| Crystal | Space group | System | Method | Remark | Substitutional energy [eV] |
|---|---|---|---|---|---|
| ZrNbSn2S8 | Pm | In substituting for Sn (site 2 of 2), 1 in 8 | r2SCAN meta-GGA | doubtful: it includes the strain energy of another functional's geometry | -0.41 |
| In3Al2Sb5 | R3m | Ga substituting for Al (site 2 of 2), 1 in 8 | SevenNet-l3i5 (machine-learned potential) | - | 0.07 |